Task: estimate the TASK on r²SCAN geometries result for the (0001) I2 intrinsic stacking fault in AlN (space group P6_3mc, No. 186) (biaxially stretched by 2% in the plane, recurring with a period of 49 Å) (remark: not checked against measurements).
Answer: calculated BGN 0.532 eV, valence band edge shift with respect to the perfect crystal 0.100 eV and CBM shift relative to the perfect crystal -0.432 eV

Q: What does ωB97X-D3(BJ) give for the transition state for the gas-phase protolysis reaction SiH(CH3)3 + N2H4 → Si(CH3)3(NHNH2) + H2 (singlet-state reaction)?
A: The r_H–H (bond being formed) is 1.24 angstrom and the Mayer bond index of the incipient H–H bond is 0.39.

Task: estimate the HSE06 on r²SCAN+rVV10 geometries result for tetragonal (P42/nmc) ZrO2 with In on 12.5% of the cation sites and Ta on 12.5% of the cation sites (stress-free, one quasi-random Zr24In4Ta4O64 cell) (remark: not checked against measurements).
Answer: HOMO energy relative to the polar Pca2_1 phase, anion-aligned -0.11 eV and ΔE_CBM vs polar Pca21 phase (anion alignment) 0.11 eV

Task: estimate the ωB97M-V//ωB97X-D3(BJ) result for the Cl-loss channel forming CoCl(OH)⁻ in DEA to gaseous CoCl2(OH) (remark: not checked against measurements).
Answer: 0 K thermochemical threshold energy -0.03 eV

Q: What does r²SCAN give for V_O defect in amorphous In-Ga-Zn oxide, In/Ga/Zn = 4/2/3 (mean of O bonded to 3 In and 1 Ga) (remark: a learned potential made the glass; not checked against measurements)?
A: The site energy relative to the O-site mean in charge state +2 is 0.02 eV.

Q: What does PBEsol ΔSCF on r²SCAN+rVV10 geometries give for an O atom (bonded to 3 Pt of the surface) of the adsorbed product of the step RuO4 → RuO3* + O* on bare Pt(111) (coverage 0.94 per nm²) (remark: its lab check passed, but had no case like this; the program warned about the relaxation's electronic state; the product may have lower forms)?
A: The oxygen 1s electron binding energy below the Fermi level after calibration against a single experimental peak is 530.28 eV.

Task: estimate the r²SCAN result for an O atom (bonded to 4 Ga; 3.73 Å from the defect) at interstitial H (charge +1; as a hydroxyl; nearest metals Ga at 2.2 Å, Ga at 2.3 Å, Ga at 2.6 Å, Ga at 2.9 Å and Ga at 2.9 Å) in Ga2O3 (amorphous) (remark: such values missed their lab check; a learned potential made the glass; includes a lasting rearrangement of the glass; the sign means little, as η is near 1).
Answer: oxygen-17 quadrupolar coupling C_Q -1.27 MHz and EFG tensor asymmetry 0.99

Task: estimate the r²SCAN+rVV10 result for the short-circuited Rh/o-Hf0.5Zr0.5O2/Rh heterostructure (polar Pca2_1 phase, all layers (111)-oriented) (6 cation planes thick, ordered alloy, fcc Rh strained to fit the film, abrupt single-domain model, polarization counted from cubic fluorite, polarized from bottom to top, with one O vacancy just above cation plane 5 from the bottom (by its place in the cubic fluorite), on a site that is threefold in the bulk, one per 45 Å², neutral cell) (remark: not checked against measurements; the defect is spread over several sites).
Answer: distance from the vacancy to the nearest Zr atom after relaxation 2.00 angstrom, distance from the vacancy to the nearest O atom after relaxation 1.47 angstrom and distance from the vacancy to the nearest Hf atom after relaxation 2.28 angstrom

Q: What does binary-encounter-Bethe (BEB) theory on Hartree-Fock orbitals with an ωB97M-V threshold give for gaseous SnMe2F2 (name: difluorodimethyltin) (remark: not checked against measurements)?
A: The total ionisation cross section σ_ion for 12 eV electrons is 0.112 Å², the total ionisation cross section σ_ion for 15 eV electrons is 0.509 Å², the total ionisation cross section σ_ion for 20 eV electrons is 2.35 Å², the total ionisation cross section σ_ion for 30 eV electrons is 5.77 Å², the total ionisation cross section σ_ion for 50 eV electrons is 9.01 Å² and the total ionisation cross section σ_ion for 70 eV electrons is 10.0 Å².

Task: estimate the HSE06 on r²SCAN geometries result for an O atom (of a hydroxyl; neighbours Ga at 1.92 Å (which has 4 O), In at 2.21 Å (6 O), Zn at 2.29 Å (5 O); H at 0.982 Å; 0.98 Å from the defect) at interstitial H (charge +1; as a hydroxyl; nearest metals Zn at 2.2 Å, Ga at 2.3 Å, In at 2.4 Å, In at 2.6 Å and Zn at 2.7 Å) in InGaZnO4 (amorphous) (remark: such values missed their lab check; a learned potential made the glass).
Answer: oxygen-17 quadrupolar coupling C_Q -5.00 MHz and EFG tensor asymmetry 0.64

Q: What does HSE give for a Ge atom (bonded to 1 H at 1.53 Å and 3 Ge at 2.40 to 2.43 Å; 2.3 Å into the Ge from the interface) in a stack of Ge(001) with an overlayer of GeO2 (model 2) (remark: one small model of the interface)?
A: The ground-state intrinsic atomic orbital (IAO) charge on the germanium atom is 0.01 e.

Q: What does a collision-limit estimate on CCSD(T)//PBE0-D3(BJ) give for the gas-phase reaction Ge2H6 → GeH2(GeH3) + H (remark: not checked against measurements)?
A: The upper limit of log10 k∞ (k∞ in s⁻¹) at 200 °C is -20.7, the upper limit of log10 k∞ (k∞ in s⁻¹) at 300 °C is -14.0 and the upper limit of log10 k∞ (k∞ in s⁻¹) at 400 °C is -9.3.